First-principles data

The (10-10) surface of CdZn2S2Se (P63mc) (6.8 Å film) was studied in hybrid DFT (HSE06), where its electron affinity (EA) equals 3.62 eV. Within hybrid DFT (HSE06), the (100) facet of MgZrSb (No. 129) (10.8 Å film) (remark: doubtful: it includes the strain energy of another functional's geometry) is found to have an E<sub>surf</sub> of 1.22 J/m2. An iron-for-tantalum substitution in M'-YTaO<sub>4</sub> (1 in 4) was studied in LDA+U, where its net magnetic moment of the simulation cell (spin only) equals 3 μB and its largest local magnetic moment (spin contribution) equals 2.631 μB. The (0001) surface of Sr2PtSn6 (P-3m1) (12.0 Å film) was studied in hybrid DFT (HSE06) (remark: doubtful: it includes the strain energy of another functional's geometry), where its E<sub>surf</sub> equals 0.69 J/m2. Within MS1, a thin film exposing the (010) face of InAuZrTe<sub>3</sub> (about 8 Å thick (on the ordered crystal's own axes), with Tl for the outermost In) is found to have a DOS within ~0.2 eV of E<sub>F</sub> of 0.122 states/eV per atom. Within Stillinger-Weber (force field), Cd<sub>3</sub>HgS<sub>2</sub>Te<sub>2</sub> (No. 156) is found to have a lowest ω<sub>opt</sub>(Γ) (< 0 if imaginary) of 36.47 cm^-1. A neutral Fe-site vacancy in Mn2FeInN (P4/mmm, #123) (pure-element reservoirs, 30-atom supercell) was studied in r²SCAN+rVV10 (remark: doubtful: it includes the strain energy of another functional's geometry), where its formation enthalpy equals 0.32 eV. AgInTeSe (Pc) was studied in DFT (r2SCAN), where its average volume per atom equals 31.0 Å³ per atom. The (100) facet of La<sub>4</sub>In<sub>2</sub>O (No. 139) (7.3 Å film) was studied in hybrid DFT (HSE06), where its E<sub>vac</sub> − E<sub>F</sub> equals 2.66 eV. A neutral H interstitial in Zr6RhAl2 (P-62m) (27-atom cell, from the pure elements) was studied in DFT (LDA) (remark: doubtful: it includes the strain energy of another functional's geometry), where its formation enthalpy equals -1.04 eV. Rb<sub>2</sub>VF<sub>2</sub>Cl<sub>4</sub> (No. 12) was studied in hybrid DFT (HSE06), where its average volume per atom equals 27.0 Å³ per atom. V<sub>2</sub>MoPd (No. 123) was studied in DFT-PBEsol, where its DOS within ~0.2 eV of E<sub>F</sub> equals 1.133 states/eV per atom, its mean carrier speed at the Fermi energy equals 2.867 10⁵ m/s, its shear modulus (VRH average) equals 72.81 GPa, its Hill-averaged Young's modulus equals 196.7 GPa, its C<sub>11</sub> equals 328.5 GPa and its C<sub>12</sub> equals 182.1 GPa. The (110) facet of Ti<sub>2</sub>MoAu (No. 225) (4.5 Å film) was studied in HISS, where its DOS within ~0.2 eV of E<sub>F</sub> equals 0.733 states/eV per atom. As substituting for Si (5-fold site) in YIrSi3 (I4mm) (1 in 15) was studied in DFT-PBEsol, where its substitution energy equals 0.29 eV. Within rVV10, a tin-for-cobalt substitution in CoCl<sub>3</sub> (No. 12) (1 in 8) is found to have a calculated energy of the lowest unoccupied state relative to the highest occupied state of 0.134 eV. Within HISS, a mercury-for-aluminum substitution (next to 6 Al, 2 Cu, 2 Ti and 2 W) in Ti<sub>2</sub>WCuAl<sub>8</sub> (No. 38) (1 in 24) is found to have a DOS within ~0.4 eV of E<sub>F</sub> of 0.282 states/eV per atom. Within DFT (r2SCAN), CuAlTe<sub>2</sub> (No. 122) is found to have a unit-cell edge length a of 6.041 Å and a unit cell dimension c of 12.01 Å. Measurements on it find a = 5.96 Å (chalcopyrite, 300 K). Within DFT-PBEsol, the (010) facet of InGaAs<sub>2</sub> (No. 26) (14.4 Å film) is found to have an electron affinity (EA) of 4.25 eV. The (111) facet of Mn<sub>3</sub>Ir (No. 221) (6.2 Å film) was studied in DFT-PBEsol (remark: doubtful), where its E<sub>surf</sub> equals 2.70 J/m2. A cobalt-for-nickel substitution in rhombohedral double perovskite La<sub>2</sub>MnNiO<sub>6</sub> (1 in 4) was studied in PBEsol+SOC, where its net magnetic moment of the simulation cell (spin only) equals 20.96 μB, its largest local magnetic moment (spin contribution) equals 2.848 μB and its maximum absolute site-resolved orbital moment m<sub>orb</sub> equals 0.609 μB. Within DFT (r2SCAN), the (100) surface of BaSr4Ca8 (C2/m) (6.3 Å film) is found to have an E<sub>vac</sub> − E<sub>F</sub> of 2.67 eV. Sn substituting for Mg in MgTiGa2 (P4/mmm) (1 in 8) was studied in DFT-PBEsol, where its substitution energy equals 0.66 eV. Within DFT-PBEsol, Ru<sub>2</sub>Co<sub>3</sub>Ni<sub>2</sub> (No. 8) is found to have a lowest ω<sub>opt</sub>(Γ) (< 0 if imaginary) of 160.5 cm^-1. A selenium-for-sulfur substitution in KN<sub>2</sub>O<sub>2</sub>SF<sub>5</sub> (No. 11) (1 in 4) was studied in rVV10, where its calculated energy of the lowest unoccupied state relative to the highest occupied state equals 1.188 eV. A phosphorus-for-sulfur substitution in Rh<sub>3</sub>Bi<sub>2</sub>S<sub>2</sub> (No. 199) (1 in 8) was studied in MS-PBEl, where its DOS within ~0.4 eV of E<sub>F</sub> equals 0.496 states/eV per atom. Within MS1, Ba<sub>3</sub>P<sub>2</sub>O<sub>2</sub>Se<sub>6</sub> (No. 164) is found to have an average volume per atom of 28.9 Å³ per atom. Within sX-LDA, the (11-20) facet of LaHfAs<sub>2</sub> (No. 166) (10.0 Å film) is found to have a DOS within ~0.2 eV of E<sub>F</sub> of 0.335 states/eV per atom. Neutral antisite indium on the selenium sublattice in Zr<sub>4</sub>InC<sub>2</sub>Se (No. 187) (32-atom cell) was studied in DFT (LDA), where its DOS within ~0.4 eV of E<sub>F</sub> equals 0.306 states/eV per atom. Within r²SCAN+D3(BJ), a free-standing 2D crystal of ZrSnSe<sub>4</sub> (No. 31) (1 layer) is found to have an E<sub>f</sub> of -0.86 eV atom⁻¹. V<sub>3</sub>WAl<sub>2</sub>C<sub>2</sub> (No. 156) was studied in r²SCAN+SOC, where its DOS within ~0.4 eV of E<sub>F</sub> equals 0.548 states/eV per atom. The (100) facet of SrMnSi (No. 129) (5.9 Å film) was studied in DFT-PBEsol, where its E<sub>vac</sub> − E<sub>F</sub> equals 2.85 eV. Within hybrid DFT (HSE06), an iridium substitutional in c-Si (1 in 54) is found to have a largest local magnetic moment (spin contribution) of 0.011 μB.